Formula; Symmetry; System; Theory; Remark; Result
electron-impact dissociative attachment of CClBr gas forming CBr and Cl⁻; -; -; PBE0-D3(BJ)//ωB97X-D3(BJ); not checked against measurements; thermochemical threshold E_th(0 K) -0.09 eV
gas-phase reaction Al(acac)I2 → Al(CH3)I2 + CH3C(O)CHCO; -; acac: acetylacetonate; RPBE//PBE0-D3(BJ); "the same calculation in ωB97M-V missed its lab check on main-group barriers; the saddle lies below the separated products; a bond opens before this saddle, over an unknown barrier"; single-step activation enthalpy at 298 K 253.3 kJ/mol
Sn in place of one Ru atom 4.2 Å below the Ru(0001) surface; -; -; r2SCAN+rVV10 on rescaled rev-vdW-DF2 geometries; the same calculation in rev-vdW-DF2 missed its lab check on pure metals; Sn-for-Ru substitution energy vs. α-Sn(s) and Ru(s) 0.73 eV
ScPtGe; Pnma; r2SCAN structure, axes b < a < c; HSE06 + Boltzmann transport with a constant mean free path; "the same calculation in r2SCAN missed its lab check; so anisotropic that a polycrystal's value can lie far from the mean"; "initial slope dρ_H/dB of the ordinary Hall resistivity for B ∥ a at 295 K (negative if electron-like) 3.52 ×10⁻¹⁰ m³/C; ordinary Hall coefficient for B ∥ b and ω_cτ ≪ 1 at 295 K (R_H < 0 for electrons) 2.95 ×10⁻¹⁰ m³/C; initial slope dρ_H/dB of the ordinary Hall resistivity at 295 K for B ∥ c (negative if electron-like) 1.64 ×10⁻¹⁰ m³/C; directionally averaged low-field Hall coefficient R_0 at T = 295 K 2.71 ×10⁻¹⁰ m³/C"
amorphous Si₃N₄ with 4.3×10¹⁴ cm⁻² NH₂ and 4.3×10¹⁴ cm⁻² NH; -; reaction N-H* + SiMe3(NMe2) → N-SiMe3* + HNMe2 (SiMe3(NMe2) = (dimethylamino)trimethylsilane), 1.16 nm² supercell; HSE06-D3(BJ)//r2SCAN+rVV10; "r2SCAN+rVV10 missed its lab check on barriers; its edge-sharing tetrahedra may be unusually reactive; one patch of a glass that a learned potential made; the slab has a lower form"; "activation energy from the adsorbed state 1.37 eV; TS energy relative to separated reactants 0.61 eV"
H₃O⁺-assisted cleavage of the Si–O bond by H₃PO₄ in water for the Si(OH)₂F-OSi(OH)₃ cluster model of SiO₂; -; associative mechanism, 3 additional explicit waters, preformed etchant complex at 1 mol/L; ωB97M-V/C-PCM//B3LYP-D4; this method missed its lab check; free energy of the product complex with respect to the isolated reactants at 25 °C 29.8 kJ/mol
N-adsorbed CuAl₂(001) (θ phase, Al-terminated, one adatom per supercell); -; 144 Å² surface supercell; r2SCAN; not checked against measurements; "fraction of reflected electrons with conserved in-plane wavevector 0.85; interband reflection fraction for electrons 0.21"
clean W(110); -; "reaction Mo(NtBu)2(NMe2)2 → Mo(NtBu)(NMe2)2* + NtBu* (Mo(NtBu)2(NMe2)2 = bis(tert-butylimido)bis(dimethylamido)molybdenum) at a full inhibitor layer of bis(dimethylamino)dimethylsilane (bound by SiMe2(NMe2)2 → SiC4H12N* + C2H6N*; 1.3 per nm²), 1.48 nm² supercell"; r2SCAN+rVV10; "not checked against measurements; from a constrained structure, not a true saddle; the inhibitors move aside, over an unknown barrier"; "TS energy relative to separated reactants 3.91 eV; activation energy from the adsorbed state 4.68 eV; TS energy on the inhibited surface relative to that on the uninhibited surface, each at its best site 9.08 eV"
monoclinic hafnium oxide; No. 14; magnesium-on-hafnium substitution, μ_tot(q = 0) = 0 μB, μ_tot(q = -1) = 1 μB; HSE06 + one-dimensional multiphonon theory; "one charge is never the lowest (negative U); the carrier changes its orbital on the way; one vibration describes it poorly; the host also self-traps holes; other routes probably dominate; such values missed their lab check badly, and real capture can be far faster"; "σ_p (direct multiphonon, 300 K, q = -1) 1.6e-21 cm²; σ_p (direct multiphonon, 450 K, q = -1) 7.3e-19 cm²; hole trapping coefficient at 300 K via direct multiphonon emission, trap charge state -1 prior to capture 1e-14 cm³/s; E_a(σ_p) near 300 K, q = -1 before capture 0.47 eV"
the gas-phase reaction AlCl2(SMe) → AlCl2 + SMe; -; -; ωB97M-V//PBE0-D3(BJ); not checked against measurements; "bond strength as the dissociation enthalpy at T = 298 K 371.1 kJ/mol; Gibbs energy change on reaction at 298 K and 1 bar 324 kJ/mol; Gibbs energy change on reaction at 500 K and 1 bar 290 kJ/mol; Gibbs energy change on reaction at 700 K and 1 bar 256 kJ/mol"
CHCHCHC(CH)CHC adsorbed on Rh(111) precovered with 3.0 I per nm²; -; 1.01 nm² cell; rev-vdW-DF2; -; "adsorbate net charge from Bader charge analysis -0.70 e; change in work function due to adsorption -0.33 eV; highest-frequency harmonic mode of the adsorbate 3055 cm^-1"
bimolecular gas-phase abstraction step Cl + SiH₂Cl₂ → SiHCl₂ + HCl; -; -; CCSD(T)//ωB97X-D3(BJ); -; molar reaction enthalpy Δ_rH at T = 298 K -41.3 kJ/mol
iridium; No. 225; I at a vacancy trap site, nearest neighbors of I: 12 Ir; r2SCAN; rough, from a coarse k-mesh; relaxation volume 8.1 Å3
gaseous MgH(NMe2)⁻; -; doublet, anion of: (dimethylamido)hydridomagnesium; ωB97X-D3(BJ); -; "center–ligand internuclear distance R(Mg–H) 1.787 angstrom; d(Mg–N) 1.972 angstrom; θ_H-Mg-N 118 degrees"
calcium fluoride; No. 225; boron-on-calcium substitution; DD-RSH-CAM; "the host's gap may be too wide; this method missed its lab check"; "E(1+/1-) - E_VBM 10.35 eV; E_CBM - E(1+/1-) 2.99 eV; E(1-/2-) - E_VBM 11.37 eV; E_CBM - E(1-/2-) 1.98 eV; E(2-/3-) - E_VBM 12.26 eV; E_CBM - E(2-/3-) 1.08 eV"
Rh₅B₄; No. 194; r2SCAN-optimized geometry; r2SCAN + Boltzmann transport with a constant mean free path; "this method missed its lab check; a component's sign depends on the scattering that is assumed"; "initial slope dρ_H/dB of the ordinary Hall resistivity for B ∥ a at 295 K (negative if electron-like) 3.60 ×10⁻¹⁰ m³/C; initial slope dρ_H/dB of the ordinary Hall resistivity at 295 K for B ∥ c (negative if electron-like) 0.564 ×10⁻¹⁰ m³/C; directionally averaged low-field Hall coefficient R_0 at T = 295 K 2.59 ×10⁻¹⁰ m³/C"
the reaction Al(C2H5)(Cp)* → Al(C2H5)* + (Cp)* on Al-terminated RuAl(100); -; -; harmonic transition-state theory on rev-vdW-DF2; "this method missed its lab check on barriers; the barrier may be too low, as DFT didn't follow the whole path"; "log10 of the forward rate coefficient in s⁻¹ at 200 °C 3.2; log10 of the forward rate coefficient in s⁻¹ at 300 °C 5.0; log10 of the forward rate coefficient in s⁻¹ at 400 °C 6.2; log₁₀(k_−1/s⁻¹), reverse step, per site with θ = 1 for each reacting adsorbate, T = 300 °C 6.1"
gas-phase ion-pair formation e⁻ + AlH(iBu) → AlH⁻ + iBu⁺ (rearranged) + e⁻; -; -; r2SCAN-D4//ωB97X-D3(BJ); not checked against measurements; thermochemical threshold E_th(0 K) 7.97 eV
α-AlF3(01-12) with one added AlF3 unit; -; reaction Al(Me2amd)* + 2 F* → AlF2(Me2amd)(g) (Me2amd = N,N'-dimethylacetamidinate) at the added Al atom (originally bonded to 5 F), 1.92 nm² cell; HSE06-D3(BJ)//r2SCAN+rVV10; "not checked against measurements; a state may be metastable"; E_des of the etch product 2.74 eV
a-Ga₂O₃; -; "O atom (bonded to 4 Ga; to 3 Ga without the defect; 3.08 Å from the defect) at an O vacancy (charge 0; the missing O was bonded to 4 Ga; nearest metals Ga at 1.4 Å, Ga at 2.0 Å, Ga at 2.1 Å, Ga at 2.2 Å and Ga at 3.4 Å)"; LAK on r2SCAN geometries; "such values missed their lab check; a learned potential made the glass"; oxygen-17 quadrupolar coupling C_Q 3.83 MHz
Si–Ge bond cleavage by aqueous OH⁻ in Si(OSiH₃)(GeH₃)₂-GeH₃ (a cluster model of SiGe beneath its native oxide); -; plus 3 explicit H2O, etchant conc. 1 M, proceeding associatively; r2SCAN-D4/SMD//B3LYP-D4; "this method missed its lab check; in ωB97M-V/SMD it lies below a neighboring minimum, so is no barrier from that side"; Gibbs free energy of the first transition state (Si-O bond formation and H transfer) relative to the separated reactants at 25 °C 31.0 kJ/mol
gas-phase reaction Sc(OiPr)3 + NH3 → Sc(NH2)(OiPr)2 + iPrOH; -; -; r2SCAN-D4//PBE0-D3(BJ); "not checked against measurements; the saddle lies below the separated products; the reactants first form a complex; the barrier from the reactants' complex may be much higher"; single-step enthalpy of the transition state relative to separated reactants at 298 K -34.9 kJ/mol
freestanding (011)-oriented ZrO₂ thin film 8 cation layers thick, cut from the ferroelectric orthorhombic Pca2_1 phase; -; polarization along c, 1 OH⁻ adsorbed on the positive surface and 1 H⁺ on the negative surface per 38 Å² cell; one-shot HSE06 on r2SCAN+rVV10 orbitals and geometries; not checked against measurements; "E_surf (mean of both faces, relative to the crystal and free H2O at 0 K) 1.0 J/m^2; E_rel w.r.t. monoclinic P21/c bulk and H₂O(g) at 0 K 371.9 meV per cation; energy of the uncleaved crystal above the bulk monoclinic phase (space group P21/c) 62.4 meV per cation"
a-InGaZnO₄ at a low density of 4.75 g/cm³; -; "Ga atom (bonded to 4 O; 2.46 Å from the defect) at interstitial H (charge +1; as a hydroxyl; nearest metals Ga at 2.5 Å, Ga at 2.5 Å, Zn at 2.6 Å, In at 2.9 Å and In at 3.2 Å)"; LAK on r2SCAN geometries; "such values missed their lab check; a learned potential made the glass; the structure isn't a minimum in HSE06"; ⁷¹Ga quadrupole coupling constant (C_Q) -13.9 MHz